Calculated properties

According to r2SCAN+U, LiNiAmF6 (P-31c) has an effective mass of electrons of 47.00 m₀.
According to DFT (r2SCAN), Ti2RuIr (Fm-3m) has an ε$_2$^inter(0.5 eV) of 55, an ε$_2$^inter(0.75 eV) of 26, an ε$_2$^inter(1 eV) of 20, an ε$_2$^inter(1.25 eV) of 18, an ε$_2$^inter(1.5 eV) of 18 and an ε$_2$^inter(2 eV) of 27.
At the DFT (r2SCAN) level, PdCuZnAl (F-43m) shows a bulk modulus B of 151 GPa.
According to hybrid DFT (HSE06), the rubidium silver nickel chloride Rb$_3$Ag$_2$NiCl$_9$ (P$\bar{3}$m1) has a largest sphere-integrated Ni moment magnitude of 1.60 μB.
At the DFT (r2SCAN) level, La2PdGa3 (P63/mmc) shows a maximum ρλ over the transport axes of 26.3 ×10⁻¹⁶ Ω m².
At the DFT (r2SCAN) level, the Lu-Ni-Sn compound Lu$_2$NiSn$_6$ (Cmmm) shows a maximum ρλ over the transport axes of 41.5 ×10⁻¹⁶ Ω m².
At the r2SCAN+rVV10 level, the cesium mercury bromide Cs$_2$HgBr (Cmcm) shows a D(E$_F$) of 0.49 per eV per atom.
According to DFT (r2SCAN), the scandium nickel ruthenium carbide ScNi$_2$RuC (P4/mmm) has an ε$_2$^inter(0.5 eV) of 34, an ε$_2$^inter(0.75 eV) of 24, an ε$_2$^inter(1 eV) of 17, an ε$_2$^inter(1.25 eV) of 17, an ε$_2$^inter(1.5 eV) of 16 and an ε$_2$^inter(2 eV) of 22.
At the r2SCAN+rVV10 level, the sodium yttrium bromide Na$_3$YBr$_6$ (P2$_1$/c) shows a band gap pressure coefficient of -26.7 meV/GPa, a calculated bandgap volume deformation potential α$_V$ of 0.56 eV, a calculated direct band gap deformation potential ∂E$_g$,dir/∂ln V of 0.68 eV and a K of 21.0 GPa.
According to DFT (r2SCAN), MgPtTeO$_6$ (P4$_2$nm) has a mean Bader effective charge Q$_B$ of Mg of 1.77 e, a mean Bader effective charge Q$_B$ of Pt of 1.73 e, a mean Bader effective charge Q$_B$ of Te of 3.40 e and a mean Bader effective charge Q$_B$ of O of -1.15 e.
According to r2SCAN+U+rVV10, VTeF$_2$ (P2/c) has a magnetic moment of 0.00 Bohr magnetons per atom.
According to r2SCAN+U, the indium vanadium fluoride In$_2$VF$_4$ (Pbam) has a largest spin magnetic moment in an atom-centered sphere of 2.24 μB and an energy of the lowest competing magnetic order relative to the lowest altermagnetic order of -4.5 meV per magnetic atom.
According to DFT (r2SCAN), the Sc-Cu-Sn compound ScCuSn$_2$ (Cmcm) has a CIELAB lightness L* of 81, a color coordinate a* of 1, a CIE 1976 b* coordinate of 1 and a CIELAB chroma C* of 1.
According to DFT (r2SCAN), BaRh3In2 (P6/mmm) has a bulk modulus B of 106 GPa.
According to DFT (r2SCAN), Cd2OSe (Cmc21) has a ratio of absorption cross-section to particle volume for a small sphere suspended in water at wavelengths of 400 to 700 nm of 4.6 μm²/μm³ and a ratio of absorption cross-section to particle volume for a small sphere suspended in water at wavelengths of 700 to 1350 nm of 2.1 μm²/μm³.
At the DFT (r2SCAN) level, the barium palladium indium arsenide Ba$_2$Pd$_6$InAs (R$\bar{3}$m) shows a reflectance (λ = 450 nm) of 52 %, a reflectance (λ = 550 nm) of 50 %, a reflectance (λ = 633 nm) of 48 % and a reflectance (λ = 650 nm) of 48 %.